Simulation summary

1. cation-first AlInP2/Ga3InAs4 at −0.6% strain with Si–Si pairs: GGA-PBEsol size of the barrier's strain 1.02 %
2. rhombohedral Li3SbO3 (R-3, No. 148): HSE calculated least direct gap 4.31 eV
3. monoclinic CsRbSc2O4 (P2/m, No. 10): r²SCAN+rVV10 magnetic moment 0.0 μB/atom
4. tetragonal YNiRuGe2 (I-4m2, No. 119): r²SCAN formation energy -0.7 eV/atom
5. tetragonal NpGe3 (P4/mmm, No. 123), (111)-oriented surface: RPBE adsorption energy of H by RPBE 0.24 eV, adsorption energy of CO by RPBE -0.69 eV, adsorption energy of H less that of CO by RPBE 0.94 eV
6. rhombohedral TlScO2 (R-3m, No. 166): r²SCAN volume 15 Å³/atom
7. CsAs4O6F (P6/mmm): HSE06+D3 calculated band gap 4.8 eV
8. BePtF6 (R-3): DD-r²SCANH with spin-orbit coupling calculated band gap 6.5 eV
9. H2O on LiCl(001) at −1% strain: VASP (PBE-D3) binding energy 0.469 eV
10. rhombohedral CdBr2 (R-3m, No. 166): r²SCAN+rVV10 magnetic moment 0.0 μB/atom
11. rhombohedral NaScS2 (R-3m, No. 166): r²SCAN calculated band gap 2.1 eV
12. Lu2O2(SO4) (I-42m): r²SCAN magnetic moment 0.0 μB/atom
13. Ir3Sn overlayer on Ir(111) (+1% strain, 100 °C): VASP (RPBE) lowest exchange energy with the second layer 0.93 eV, CO adsorption energy -1.41 eV, C-O stretch of atop CO 2039 cm⁻¹, CO coverage 0.43 ML
14. trigonal YZr2Mo6 (P-3m1, No. 164), (0001)-oriented surface: GGA-PBE surface energy 1.9 J/m2
15. trigonal NaAgSc2O4 (P-3m1, No. 164): r²SCAN volume 13 Å³/atom
16. trigonal Y2BrF5 (P-3, No. 147): r²SCAN shear modulus 19 GPa, Young's modulus 49 GPa
17. 475 °C-annealed GaAs with a GaP content of 35% and magnesium doping of 10^18.9 cm⁻³ (growth conditions: 1000 °C, anion share 0.5, 10^−1 bar hydrogen): VASP (PBEsol with hybrid band edges) log10 of the holes per cm³ 18.84, acceptor level 0.0269 eV, supersaturation 0.000391 eV
18. elpasolite Cs2NaBiCl6: vdW-DF3-opt2 formation energy -1.8 eV/atom
19. orthorhombic NbPdSi (Pnma, No. 62), hydrogen interstitial: r²SCAN binding energy of one added H atom -0.39 eV, volume that one added H atom takes up 2.5 Å³, change of the cell's net moment with one H atom added 0.00 μB
20. InP:Zn ([Zn] = 10^17 cm⁻³, growth temperature 900 °C, anion share 0): VASP (PBEsol with hybrid band edges) log10 of the holes per cm³ 16.98, acceptor level 0.0341 eV, supersaturation -0.961 eV
21. hexagonal Ti3Nb2Ge3 (P63/mcm, No. 193): DFT-LDA density 7.10 g/cm³, states at Fermi level 0.76 per eV per atom
22. cubic LaPt4In (F-43m, No. 216): r²SCAN+rVV10 formation energy -0.9 eV/atom
23. Cs2BaMg2(CO3)4 (P-3m1): HSE06+D3 volume 14 Å³/atom
24. hexagonal KNaPo2 (P63/mmc, No. 194): r²SCAN+rVV10 formation energy -0.7 eV/atom
25. triclinic Ac8(AsO3)7(AsO4) (P1, No. 1), neutral missing oxygen atom: DFT-LDA change of the net moment by a vacancy 0.00 μB
26. elpasolite Cs2NaYCl6: r²SCAN+rVV10 magnetic moment 0.0 μB/atom
27. orthorhombic Sm2O3 (Cmc21, No. 36): HSE (remark: 4f levels left out) calculated least direct gap 4.71 eV [experiment: Sm2O3 (cubic, Ia-3): band gap = 5.0 eV]
28. GaSbO4 (P-421m), (110) surface: DD-RSH-CAM, with the vacuum from r²SCAN+rVV10 ionisation energy by DD-RSH-CAM 10.03 eV, electron affinity by DD-RSH-CAM 6.11 eV
29. M-LiTa3O8: r²SCAN magnetic moment 0.0 μB/atom
30. tetragonal LuCo2Si2 (I4/mmm, No. 139), (001)-oriented surface: r²SCAN adsorption energy of whole NH3 in r2SCAN -0.98 eV
31. YNi4Cu (P6/mmm), (0001) surface: RPBE adsorption energy of N by RPBE -0.45 eV
32. monoclinic KZrSe2F (P21/m, No. 11): r²SCAN+rVV10 volume 25 Å³/atom